Computed values

[OFR2] AgFeSc₂ [P4/mmm]: N(E) within ~0.4 eV of EF = 0.541 states/eV per atom
[WC] Ag4Cu, (001) film, about 9 Å thick ({111} on the underlying cubic axes): vacuum work function = 4.63 eV
[r2SCAN-L] CoO₂Pt [R-3m], Cu_Pt center, 1 out of 7 (remark: doubtful: the average over energy may be far from the value at the Fermi level itself, and can even change the other way): N(E) within ~0.4 eV of EF = 0.175 states/eV per atom
[PBEsol] D024 Pd₃Ti, Gd_Ti center (site 2 of 2), 1 out of 12: spin polarization around the Fermi energy = -0.46 %, net spin magnetic moment per cell = 6.988 Bohr magnetons, maximum local spin moment = 6.952 Bohr magnetons
[SevenNet-l3i5 (machine-learned potential)] Al₂CuNi₂ [P3m1], (11-20) face, d_slab = 7.9 Å: E_surf = 1.47 J/m²
[r2SCAN] CoNi₄Pt₄ [I4/mmm], (100) face, d_slab = 4.0 Å: vacuum work function = 4.67 eV
[PBEsol] Ba₄CaO₁₂Sn₃ [Im-3m], neutral Vac_Sn center, 40-atom supercell: average outward movement of the atoms coordinating the defect site = 0.079 Å, largest displacement of a host atom = 0.227 Å
[AM05] Cl₄K₂Ni [I4/mmm] (remark: doubtful: it includes the strain energy of another functional's geometry): E_f = -1.44 eV per atom
[AM05] AuIn₂Ni₂ [P4/mbm]: N(E) within ~0.2 eV of EF = 0.536 states/eV per atom
[r2SCAN] Mg₂Se₅Zn₃ [I-4m2]: harmonic mean of the directional hole effective masses = 0.398 m_e
[PBEsol] GeHfSiTi [P2₁/m], (010) face, d_slab = 5.5 Å: E_surf = 1.87 J/m²
[MS1] BaHg₂ [Imma]: N(E) within ~0.4 eV of EF = 0.702 states/eV per atom
[HSE06] NiO₂Rb₃, thin film exposing the (100) face, about 9 Å thick, with potassium in place of the outermost rubidium: EA = 1.31 eV
[PBEsol] AlCoMn₂ [F-43m], Ag_Mn center (next to 4 Al and 4 Mn), 25% Ag doping (remark: doubtful: the moment doesn't fit the electron count, so bands are partly filled on this k-mesh): net spin magnetic moment per cell = 6.923 Bohr magnetons, maximum local spin moment = 2.817 Bohr magnetons
[r2SCAN] Ca₂Cu₃Ge₄Zn [P-4m2], neutral Caᵢ center, relative to the pure elements, supercell of 30 atoms (remark: doubtful): E_f = 2.82 eV
[PBEsol+SOC] Sc2RuCo [P4/mmm], (110) surface, 4.4 Å film: magnetic moment = 0.24 μ_B/atom
[HISS] CoGeHf [Pnma], (001) face, d_slab = 3.6 Å: N(E) within ~0.2 eV of EF = 0.421 states/eV per atom
[PBEsol] TiMo2 [P-3m1], (10-11) surface, 8.9 Å film: N(E) within ~0.2 eV of EF = 1.221 states/eV per atom
[r2SCAN] GaNTi₆ [R-3], (11-20) face, d_slab = 7.7 Å: N(E) within ~0.2 eV of EF = 1.178 states/eV per atom
[rVV10] Sb2AsS2 [C2/m], Ru substituting for Sb (3-fold site), 1 in 12 (remark: doubtful: the moment doesn't fit the electron count, so bands are partly filled on this k-mesh): N(E) within ~0.4 eV of EF = 0.254 states/eV per atom, spin polarization around the Fermi energy = -12.77 %, net spin magnetic moment per cell = 0.847 Bohr magnetons, maximum local spin moment = 0.414 Bohr magnetons
[PBEsol] Cs₂LiNaTe₂ [P-4m2]: unit-cell parameter a = 5.148 Å, c = 8.326 Å, density ρ = 4.146 g/cm³, average nearest-neighbour interatomic distance = 3.294 Å, mean nearest-neighbour (NN) distance of tellurium for a coordination number of 4 = 3.027 Å
[PBEsol] Co₄IrNb [F-43m], neutral Ir_Co center, relative to the pure elements, supercell of 24 atoms: E_f = 0.42 eV
[r2SCAN] RhSiTi, thin film exposing the (100) face, about 12 Å thick, with hafnium in place of the outermost titanium: N(E) within ~0.2 eV of EF = 0.643 states/eV per atom
[MS0] Pb2SeTe [C2/m]: calculated HOMO-LUMO gap = 0.675 eV